DFT results

Q: What does DFT-LDA give for α-cristobalite silicon(IV) oxide?
A: The energy relative to the C2221 structure is -8.27 meV/atom.